First-principles data

| formula | method | remark | result |
|---|---|---|---|
| hexagonal Ti2GaN (0001) on top of orthorhombic CaPtO3 (110) | r²SCAN+rVV10 | this method failed a lab check: work of separation | work of separation (WoS) 6.35 J/m² |
| Pm-3m RuAl(111) on C2/m NbTe2(20-1) | r²SCAN+rVV10 | - | work of separation (WoS) 2.05 J/m²; minimum interfacial distance 2.52 angstrom; work function of RuAl minus that of NbTe2 -0.45 eV |
| CuAu (101) deposited on FeB-type TiSi (001) | r²SCAN+rVV10 | - | interfacial cleavage energy 2.83 J/m²; work of adhesion (lesser of the work of separation and twice the metal surface energy) 2.81 J/m²; angle of contact 0 °; interfacial spacing d 1.54 angstrom |
| orthorhombic BaBr2 (100) on top of tetragonal InGaAs2 (112) [zincblende (110)] | r²SCAN+rVV10 | - | work of separation (WoS) 0.38 J/m²; minimum interfacial distance 2.54 angstrom; interface dipole potential 0.14 eV |
| cubic Rh (111) on top of cubic K2O (111) | r²SCAN+rVV10 | this method failed a lab check: work of separation | work of separation (WoS) 0.70 J/m² |
| monoclinic La2Si2O7 (011) on top of rhombohedral BaTiO3 (11-20) | r²SCAN+rVV10 | - | work of separation (WoS) 1.12 J/m²; minimum interfacial distance 2.12 angstrom; interface dipole potential -0.73 eV |
| hexagonal MoTe2 (0001) on top of rhombohedral NaBiO3 (0001) | r²SCAN+rVV10 | - | work of separation (WoS) 0.27 J/m²; minimum interfacial distance 3.04 angstrom; interface dipole potential 0.48 eV |
| R3m InSe(0001) on P4/nmm SrHCl(001) | r²SCAN+rVV10 | - | work of separation (WoS) 0.18 J/m²; minimum interfacial distance 3.41 angstrom; interface dipole potential 0.04 eV |
| triclinic HfZrO4 (001) [baddeleyite (001)] on top of orthorhombic Bi2TeO6 (010) | r²SCAN+rVV10 | - | work of separation (WoS) 2.35 J/m²; minimum interfacial distance 2.09 angstrom; interface dipole potential -0.41 eV |
| monoclinic TaSe3 (10-1) on top of TaN (11-20) [P-62m] | r²SCAN+rVV10 | - | work of separation (WoS) 0.30 J/m² |
| Ag(111) on B-ended TiB2(0001) (aluminium diboride structure) | r²SCAN+rVV10 | - | interfacial cleavage energy 2.88 J/m²; work of adhesion (lesser of the work of separation and twice the metal surface energy) 2.48 J/m²; angle of contact 0 °; interfacial spacing d 2.12 angstrom |
| hexagonal Tc (10-11) on top of orthorhombic YF3 (010) | r²SCAN+rVV10 | this method failed a lab check: work of separation | work of separation (WoS) 0.71 J/m² |
| tetragonal Pb2ZrTiO6 (110) [perovskite (100)] on top of tetragonal ZrO2 (001) | r²SCAN+rVV10 | - | work of separation (WoS) 1.54 J/m²; minimum interfacial distance 1.94 angstrom; interface dipole potential -1.24 eV |
| P42/mnm V8N(210) on P63/m Ba4Ta2O9(10-12) | r²SCAN+rVV10 | this method failed a lab check: work of separation | work of separation (WoS) 1.56 J/m² |
| Pnma LaYO3(110) on C2/m NiPS3(001) | r²SCAN+rVV10 | - | work of separation (WoS) 0.37 J/m²; minimum interfacial distance 3.23 angstrom; interface dipole potential -0.64 eV |
| Ru (0001) deposited on spinel-type MgGa2O4 (001) | r²SCAN+rVV10 | this method failed a lab check: a work of adhesion's change between two substrates | interfacial cleavage energy 1.31 J/m²; work of adhesion (lesser of the work of separation and twice the metal surface energy) 1.31 J/m²; angle of contact 127 ° |
| HfO2 (100) [Pca21] on top of cubic ScN (100) | r²SCAN+rVV10 | - | work of separation (WoS) 1.89 J/m²; minimum interfacial distance 2.04 angstrom; interface dipole potential 1.90 eV |
| tetragonal Nb3Si (120) on top of cubic Si (100) | r²SCAN+rVV10 | this method failed a lab check: work of separation | work of separation (WoS) 3.24 J/m² |
| hexagonal LaGa2 (0001) on top of rhombohedral Cr2O3 (0001) | r²SCAN+rVV10 | this method failed a lab check: work of separation | work of separation (WoS) 2.57 J/m² |
| cubic ZrMo2 (111) on top of rhombohedral Bi2Se3 (0001) | r²SCAN+rVV10 | this method failed a lab check: work of separation | work of separation (WoS) 2.66 J/m² |
| cubic CdSe (110) on top of rhombohedral BaGeF6 (01-12) | r²SCAN+rVV10 | - | work of separation (WoS) 0.31 J/m²; minimum interfacial distance 2.32 angstrom; interface dipole potential 0.42 eV |
| cubic GeTe (110) on top of orthorhombic InOF (101) | r²SCAN+rVV10 | - | work of separation (WoS) 0.65 J/m²; minimum interfacial distance 1.97 angstrom; interface dipole potential -0.03 eV |
| tetragonal TiGa3 (001) on top of rhombohedral NaHF2 (01-12) | r²SCAN+rVV10 | this method failed a lab check: work of separation | work of separation (WoS) 0.43 J/m² |
| rhombohedral BaTiO3 (11-20) on top of rhombohedral SmSI (0001) | r²SCAN+rVV10 | - | work of separation (WoS) 0.27 J/m²; minimum interfacial distance 3.30 angstrom; interface dipole potential 0.16 eV |
| cubic Mg2Si (111) on top of rhombohedral SnSb2Te4 (0001) | r²SCAN+rVV10 | - | work of separation (WoS) 0.58 J/m²; minimum interfacial distance 2.92 angstrom; interface dipole potential -1.21 eV |
| tetragonal Sr2ZnN2 (001) on top of tetragonal Ba2CaWO6 (110) | r²SCAN+rVV10 | - | work of separation (WoS) 1.14 J/m²; minimum interfacial distance 1.90 angstrom; interface dipole potential -1.71 eV |
| orthorhombic LaYO3 (110) on top of orthorhombic InGaN2 (100) [wurtzite (11-20)] | r²SCAN+rVV10 | - | work of separation (WoS) 1.92 J/m²; minimum interfacial distance 1.88 angstrom; interface dipole potential -2.57 eV |
| cubic HfO2 (111) on top of tetragonal HfGeO4 (112) | r²SCAN+rVV10 | - | work of separation (WoS) 2.87 J/m²; minimum interfacial distance 1.81 angstrom; interface dipole potential -0.43 eV |
| cubic Ta (110) on top of orthorhombic AlO2H (100) | r²SCAN+rVV10 | this method failed a lab check: work of separation | work of separation (WoS) 0.75 J/m² |
| rhombohedral Bi4Te3 (10-11) on top of tetragonal LaOCl (001) | r²SCAN+rVV10 | - | work of separation (WoS) 0.21 J/m²; minimum interfacial distance 3.22 angstrom; interface dipole potential -0.18 eV |
| Fm-3m LaMg3(111) on P-3m1 NiTe2(0001) | r²SCAN+rVV10 | - | work of separation (WoS) 1.84 J/m²; minimum interfacial distance 2.87 angstrom; work function of LaMg3 minus that of NiTe2 -2.35 eV |
| hexagonal NbN (10-11) on top of hexagonal PtSn (10-10) | r²SCAN+rVV10 | - | work of separation (WoS) 2.38 J/m²; minimum interfacial distance 2.37 angstrom; work function of NbN minus that of PtSn -0.83 eV |